Computed values

formula & system & functional & remark & bond cleavage energy at 0 K [eV] \\
\hline
gas-phase dissociation ZrCpCl → ZrCl + Cp & - & PBE0-D3(BJ)//ωB97X-D3(BJ) & not checked against measurements; a ground state's spin is unsure & 4.91 \\
the gas-phase dissociation TeCl(NHMe) → Te(NHMe) + Cl & - & B2GP-PLYP-D3(BJ)//ωB97X-D3(BJ) & not checked against measurements & 2.70 \\
the gas-phase dissociation Ti(NMe2)(OH)2 → Ti(OH)2 + NMe2 & - & ωB97M-V//ωB97X-D3(BJ) & not checked against measurements & 3.47 \\
cleavage of the GeCl2(OCH2CF3)–Cl bond in gas-phase GeCl3(OCH2CF3) & - & PBE0-D3(BJ)//ωB97X-D3(BJ) & not checked against measurements & 3.74 \\
gas-phase dissociation Ni(OH)(acac) → Ni(acac) + OH & acac: acetylacetonato & ωB97M-V//ωB97X-D3(BJ) & not checked against measurements & 3.54 \\
gas-phase dissociation InH2(NEtMe) → InH2 + NEtMe & - & CCSD(T)//ωB97X-D3(BJ) & not checked against measurements & 2.80 \\
gas-phase dissociation SnCl2(PMe3) → SnCl(PMe3) + Cl & - & B2GP-PLYP-D3(BJ)//ωB97X-D3(BJ) & not checked against measurements & 3.99 \\
the gas-phase dissociation CdI → Cd + I & - & ωB97M-V//ωB97X-D3(BJ) & not checked against measurements & 0.99 \\
the gas-phase dissociation TaCl3(NH2) → TaCl3 + NH2 & - & ωB97M-V//ωB97X-D3(BJ) & not checked against measurements; a ground state's spin is unsure; spin-contaminated & 4.01 \\
the gas-phase dissociation SiMe(OH)3 → Si(OH)3 + CH3 & - & ωB97M-V//ωB97X-D3(BJ) & not checked against measurements & 4.22 \\
cleavage of the TeO2–Br bond in gas-phase TeO2Br & - & CCSD(T)//ωB97X-D3(BJ) & not checked against measurements & 0.57 \\
cleavage of the IrF3–H bond in gas-phase IrHF3 & - & CCSD(T)//ωB97X-D3(BJ) & not checked against measurements & 2.49 \\
vapor-phase Ir(SiH3)(CO)2 splitting into neutral Ir(SiH3)(CO) and CO fragments & - & CCSD(T)//ωB97X-D3(BJ) & not checked against measurements & 1.92 \\
gas-phase dissociation SnMe(OH) → Sn(OH) + CH3 & - & B2GP-PLYP-D3(BJ)//ωB97X-D3(BJ) & not checked against measurements & 2.42 \\
the gas-phase dissociation Y(SiH3)Cl2 → Y(SiH3)Cl + Cl & - & ωB97M-V//ωB97X-D3(BJ) & not checked against measurements & 5.42 \\
the gas-phase dissociation SeH(SiH3) → SeH + SiH3 & - & CCSD(T)//ωB97X-D3(BJ) & not checked against measurements & 3.19 \\